DFT results

Calculations on monoclinic BrCl [#8] with PET-OMat-S+D3(BJ) (machine-learned potential) yield a mean atomic volume of 31.9 A^3/atom.